HSE06 on r²SCAN geometries run on amorphous In-Ga-Zn oxide (In:Ga:Zn = 4:2:3), O atom (neighbours Ga at 1.82 Å (which has 2 O), Zn at 1.97 Å (4 O), In at 2.10 Å (5 O); 2.95 Å from the defect) at an O vacancy holding one H (charge 0; as H on metal; the missing O was bonded to 1 In, 1 Ga and 1 Zn; nearest metals Ga at 2.1 Å, Zn at 2.2 Å, In at 2.5 Å, Zn at 3.0 Å and Zn at 3.5 Å) (remark: a learned potential made the glass; it may ionize in a larger cell; this form is never the stable one in HSE06) finished: l = 0 component of the spin population in the atom's PAW augmentation sphere = 0.007 electrons, p spin population ρp inside the atom's PAW sphere = 0.067 electrons
HSE06 on r²SCAN geometries run on amorphous mixed oxide of indium, gallium and zinc in the atomic proportions 1:3:6, Ga atom (neighbours O at 1.80, 1.82 and 1.84 Å; nearest metal Zn at 2.66 Å; 2.26 Å from the defect) at an O vacancy holding one H (charge 0; as H on metal; the missing O was bonded to 2 Ga and 1 Zn; nearest metals Ga at 1.7 Å, Zn at 2.0 Å, Ga at 2.3 Å, Zn at 3.2 Å and Ga at 3.3 Å) (remark: a learned potential made the glass; this form is never the stable one in HSE06) finished: l = 0 component of the spin population in the atom's PAW augmentation sphere = 0.038 electrons, p spin population ρp inside the atom's PAW sphere = 0.078 electrons, d-orbital spin population in the atom's PAW sphere = 0.022 electrons